GGA-PBE run on Fe2CoNi (P4/mmm, No. 123), (110) slab, 8.2 Å thick film finished: E_surf = 1.89 J/m2
GGA-PBEsol run on nickel monosilicide (Pmmn, No. 59), (001) slab, 14.0 Å thick film finished: E_surf = 2.16 J/m2
GGA-PBE run on WMoSi4 (Cmmm, No. 65), (100) slab, 4.6 Å thick film finished: E_surf = 2.18 J/m2
r²SCAN run on ThRh2Si2 (I4/mmm), (100) surface, 6.1 Å film finished: E_surf = 1.99 J/m2
GGA-PBE run on MgPb (C2/m, No. 12), (001) slab, 21.4 Å thick film finished: E_surf = 0.36 J/m2
r²SCAN+SOC run on bcc indium metal, (111) slab, 7.7 Å thick film finished: E_surf = 0.32 J/m2 [observed: In (phase not stated): mean surface energy = 0.674 J/m² (high temperature, printed temperature unit doubtful)]
r²SCAN+rVV10 run on MgCdTe2 (R3m, No. 160), (11-20) slab, 13.9 Å thick film (remark: doubtful: it includes the strain energy of another functional's geometry) finished: E_surf = 0.41 J/m2
PET-OMAD-S (machine-learned potential) run on titanium monosilicide (Cmmm, No. 65), (100) slab, 7.2 Å thick film finished: E_surf = 1.65 J/m2
DFT-LDA run on rock salt sodium bromide (Fm-3m, No. 225), (110) slab, 10.5 Å thick film finished: E_surf = 0.37 J/m2 [observed: NaBr (Fm-3m): surface energy = 0.178 J/m² ((001) face, extrapolated to 0 K, cleavage or contact angle)]
PET-OMat-S (machine-learned potential) run on Pb2MgSeTe2 (I4mm, No. 107), (110) slab, 6.3 Å thick film finished: E_surf = 0.10 J/m2
r²SCAN run on CoNi2Si6 (Immm), (100) surface, 7.6 Å film (remark: doubtful: it includes the strain energy of another functional's geometry) finished: E_surf = 1.57 J/m2
GGA-PBE run on rock salt tantalum(IV) carbide, (001) slab, 6.7 Å thick film (remark: doubtful: it includes the strain energy of another functional's geometry) finished: E_surf = 1.53 J/m2 [observed: TaC (phase not stated): mean surface energy = 1.29 J/m² (1373 K)]